According to r2SCAN meta-GGA, InAu₄Ca₂Si₃ [P4̄m2, tetragonal] has a shear modulus G of 29.1 GPa, a Young's modulus of 79.1 GPa, a Poisson's ratio (μ) of 0.36, a ρ of 8.85 g/cc, a B of 93.3 GPa and a universal anisotropy factor AU of 0.21.